Calculated properties

| compound | space group | method | magnetic moment [μ_B/atom] |
|---|---|---|---|
| Hg2Te | P3m1 | r2SCAN+rVV10 | 0.00 |
| gallium vanadium oxide (GaVO3) | P63/mmc, hexagonal | HSE06 | 0.40 |
| Hg2GeBi4 | P-42m, tetragonal | r2SCAN+rVV10 | 0.00 |
| bismuth tin telluride (Bi2SnTe5) | P4/mmm, tetragonal | r2SCAN+rVV10 | 0.00 |